Calculated properties

formula, system, functional, remark, "core-level O 1s binding energy (from the vacuum level of the adsorbate-free surface, calibrated to one measured line) [eV]", core-level O 1s binding-energy shift (relative to the substrate's own line) [eV]
"SiO2(101) (α-cristobalite, single SiOH: 4.9 nm⁻²)", "surface O atom (bonded to 2 Si, and to La of the adsorbate; 1.7 Å below the adsorbate-free surface's top heavy atom) beside the adsorbed product of the step O-La(C5H5)2* + O3 → O-La(C5H5)(C5H5O3)* (earlier: LaCp3 binds at O-H and loses Cp as CpH), surface coverage 0.61 nm⁻²", HSE06 ΔSCF on r²SCAN+rVV10 geometries, "its lab check passed, but had no case like this; the product may have lower forms", 538.42, 0.47
"HfO2(-111) (monoclinic, clean surface)", "surface O atom (bonded to 2 Hf, and to Si of the adsorbate; level with the adsorbate-free surface's top heavy atom) beside intact adsorbed Si2H6, surface coverage 0.76 nm⁻²", PBEsol ΔSCF on r²SCAN+rVV10 geometries, "its lab check passed, but had no case like this; at best metastable, as a reacted form is lower", 535.55, -0.10